Crystal; Symmetry; Case; Theory; Remark; Result
m-ZrO2; -; gallium dopant on a zirconium site paired with a nitrogen dopant on an oxygen site (Ga_Zr–N_O), charge +3, spin 1/2, on the O site with 3 Zr at a mean 2.09 Å, about C1 symmetry, nucleus: O with 1 N at 1.35 Å and 2 Zr at 2.19 to 2.31 Å, 1.35 Å from the atom with the most spin; DD-PBE0 on HSE06 geometries; -; "isotropic part of the ¹⁷O hyperfine tensor -10.8 MHz; anisotropic part b of the ¹⁷O hyperfine interaction (A∥ = a_iso + 2b) -22.1 MHz; e²qQ/h for ¹⁷O -12.7 MHz; integrated spin magnetization in the atom's Voronoi volume 0.119 electrons"
monoclinic HfO2; P2_1/c; fluorine dopant on an oxygen site paired with a magnesium dopant on a hafnium site (F_O–Mg_Hf), charge 0, spin 1/2, on the O site with 3 Hf at a mean 2.08 Å, about C1 symmetry, nucleus: O with 2 Hf at 2.00 to 2.01 Å and 1 Mg at 2.13 Å, 2.72 Å from the atom with the most spin; DD-PBE0 on HSE06 geometries; this charge is never the stable one; "isotropic part of the ¹⁷O hyperfine tensor -5.84 MHz; anisotropic part b of the ¹⁷O hyperfine interaction (A∥ = a_iso + 2b) -6.87 MHz; e²qQ/h for ¹⁷O 1.13 MHz; integrated spin magnetization in the atom's Voronoi volume 0.038 electrons"
α-Al2O3; -; carbon dopant on an oxygen site paired with a carbon dopant on an oxygen site (C_O–C_O), charge +1, spin 1/2, about C1 symmetry, nucleus: O with 4 Al at 1.84 to 1.98 Å, 3.74 Å from the atom with the most spin; DD-PBE0 on HSE06 geometries; -; "isotropic part of the ¹⁷O hyperfine tensor -16.8 MHz; anisotropic part b of the ¹⁷O hyperfine interaction (A∥ = a_iso + 2b) -3.18 MHz; e²qQ/h for ¹⁷O 2.64 MHz; integrated spin magnetization in the atom's Voronoi volume 0.020 electrons"
beta-Ga2O3; C2/m; hafnium dopant on a gallium site paired with a lithium dopant on a gallium site (Hf_Ga–Li_Ga), charge +1, spin 1, on the Ga site with 4 O at a mean 1.84 Å and the Ga site with 6 O at a mean 2.00 Å, about C1 symmetry, nucleus: O with 3 Ga at 1.86 to 2.00 Å, 4.95 Å from the atom with the most spin; r²SCAN on HSE06 geometries; in a test radical the isotropic part was over 25% off the all-electron value; "isotropic part of the ¹⁷O hyperfine tensor -18.1 MHz; anisotropic part b of the ¹⁷O hyperfine interaction (A∥ = a_iso + 2b) -13.0 MHz"
Hf1 O4 Zr1; Pc; gallium dopant on a hafnium site paired with hydrogen at an interstitial site (Ga_Hf–H_i), polar orthorhombic phase, Hf and Zr in alternate (001) planes, charge -1, spin 1/2, about C1 symmetry, nucleus: O with 1 Ga at 1.99 Å, 2 Zr at 2.17 to 2.21 Å and 1 Hf at 2.23 Å, 1.99 Å from the atom with the most spin; r²SCAN on HSE06 geometries; "this charge is never the stable one; in a test radical the isotropic part was over 25% off the all-electron value"; "isotropic part of the ¹⁷O hyperfine tensor -69.9 MHz; anisotropic part b of the ¹⁷O hyperfine interaction (A∥ = a_iso + 2b) -8.77 MHz"
alpha-quartz SiO2; -; aluminum dopant on a silicon site paired with sodium at an interstitial site (Al_Si–Na_i), charge -1, spin 1/2, about C1 symmetry, nucleus: O with 2 Si at 1.59 to 1.73 Å and 1 Na at 2.43 Å, 1.73 Å from the atom with the most spin; DFT-HSE06; this charge is never the stable one; "isotropic part of the ¹⁷O hyperfine tensor -26.8 MHz; anisotropic part b of the ¹⁷O hyperfine interaction (A∥ = a_iso + 2b) -2.60 MHz; e²qQ/h for ¹⁷O -5.11 MHz; η 0.61; integrated spin magnetization in the atom's Voronoi volume 0.021 electrons; site-projected net spin of s character (PAW sphere) 0.003 electrons"